| compound | system | functional | remark | weakening of adsorption relative to the clean surface (positive if weaker) [eV] |
|---|---|---|---|---|
| MoCl4 on Si-terminated Mo3Si(110) with a preadsorbed CH3 density of 7.4 × 10¹⁴ cm⁻² | lateral cell area: 1.35 nm² | r2SCAN+rVV10//rev-vdW-DF2 | the same calculation in rev-vdW-DF2 missed its lab check on clean surfaces; it may split as it lands; the layer has a lower arrangement that the search missed; it binds differently on the clean surface | 2.56 |
| SiH3SiHSiH3 adsorbed on Co/Si-terminated CoSi(100) precovered with 1.9 (Cp) per nm² | 1.56 nm² cell | r2SCAN+rVV10//rev-vdW-DF2 | the same calculation in rev-vdW-DF2 missed its lab check on clean surfaces; the slab's lower magnetic state isn't used; the clean surface's cell may differ in width | 0.32 |
| MoHCp(CO)3 adsorbed on Mo(110) precovered with 11.4 H per nm² | lateral cell area: 1.75 nm² | rev-vdW-DF2 | this method missed its lab check on clean surfaces; it may split as it lands; an adsorbed state may be short-lived | 0.92 |
| SiH2Cl2 adsorbed on Si-terminated IrSi(011) (axes b < a < c) precovered with 10.2 F per nm² | 1.57 nm² cell | rev-vdW-DF2 | this method missed its lab check on clean surfaces; the surface itself rearranges; the layer rearranges into a lower form than its reference; an adsorbed state may be short-lived; it may split as it lands; the layer has a lower arrangement that the search missed; the search may have missed a lower arrangement of the layer; may include a further rebuilding of the surface; it binds differently on the clean surface | 0.35 |
| HCOO on the Ru(0001) surface at a 2,4-dimethylpentadienyl precoverage of 1.3 nm⁻² | 1.59 nm² cell, dmpd: 2,4-dimethylpentadienyl | rev-vdW-DF2 | this method missed its lab check on clean surfaces; the clean surface's cell may differ in width | -0.09 |
| SiH2Cl adsorbed on Ni/Si-terminated NiSi(111) precovered with 0.6 iPr-dad per nm² | 1.54 nm² cell, iPr-dad: 1,4-diisopropyl-1,4-diazabutadiene | optB88-vdW//rev-vdW-DF2 | the same calculation in rev-vdW-DF2 missed its lab check on clean surfaces; the clean surface's cell may differ in width | -0.10 |
| Ti(N(CH3)2)2Cl2 adsorbed on Si-terminated C54-TiSi2(111) precovered with 5.1 I per nm² | lateral cell area: 1.36 nm² | RPBE//rev-vdW-DF2 | the same calculation in rev-vdW-DF2 missed its lab check on clean surfaces; it binds differently on the clean surface | 0.61 |
| AlI3 adsorbed on Al/Ni-terminated NiAl(110) precovered with 7.5 Cl per nm² | 0.94 nm² cell | optB88-vdW//rev-vdW-DF2 | the same calculation in rev-vdW-DF2 missed its lab check on clean surfaces; it may split as it lands; it binds differently on the clean surface | 0.75 |
| Al(CH3)2Cl adsorbed on Al-terminated RuAl(100) precovered with 2.5 Me-amd per nm² | 1.61 nm² cell, Me-amd: N,N'-dimethylacetamidinate | rev-vdW-DF2 | this method missed its lab check on clean surfaces; the clean surface's cell may differ in width | 0.37 |
| CH2(ads) on Ir(111) with an initial acetylacetonate coverage of 3.1 per nm² | 1.61 nm² cell, acac: acetylacetonate | r2SCAN+rVV10//rev-vdW-DF2 | the same calculation in rev-vdW-DF2 missed its lab check on clean surfaces; the layer rearranges into a lower form than its reference; an adsorbed state may be short-lived; the layer has a lower arrangement that the search missed; the search may have missed a lower arrangement of the layer; the clean surface's cell may differ in width | 0.24 |
| AlI3/RhAl(110) adsorption system (Al/Rh-terminated, 3.0 CH2CHCH2/nm² preadsorbed) | lateral cell area: 1.01 nm² | r2SCAN+rVV10//rev-vdW-DF2 | the same calculation in rev-vdW-DF2 missed its lab check on clean surfaces; an adsorbed state may be short-lived; it may split as it lands | 0.68 |
| SiHI2 on Si-terminated CoSi2(111) with a preadsorbed CO density of 3.6 × 10¹⁴ cm⁻² | lateral cell area: 1.12 nm² | r2SCAN+rVV10//rev-vdW-DF2 | the same calculation in rev-vdW-DF2 missed its lab check on clean surfaces; an adsorbed state may be short-lived | 0.31 |
| SiHCl3 adsorbed on Ni-terminated δ-Ni2Si(100) (axes b < a < c) precovered with 2.9 CH2CHCH2 per nm² | 1.05 nm² cell | r2SCAN+rVV10//rev-vdW-DF2 | the same calculation in rev-vdW-DF2 missed its lab check on clean surfaces; the layer rearranges into a higher form than its reference, and a lower one may exist; a pose with a barely broken bond is lower; an adsorbed state may be short-lived; it may split as it lands | 1.08 |
| atomic Zn adsorbed on Rh(111) precovered with 15.9 Zn per nm² | 1.57 nm² cell | RPBE//rev-vdW-DF2 | the same calculation in rev-vdW-DF2 missed its lab check on clean surfaces; the clean surface's cell may differ in width | 1.15 |
| SiH2CH3_ad on the Si termination of tetragonal WSi2(112) already bearing F adatoms at an areal density of 16.9 nm⁻² | lateral cell area: 1.24 nm² | rev-vdW-DF2 | this method missed its lab check on clean surfaces; the surface itself rearranges; the layer rearranges into a lower form than its reference; an adsorbed state may be short-lived; the layer has a lower arrangement that the search missed; may include a further rebuilding of the surface | 1.19 |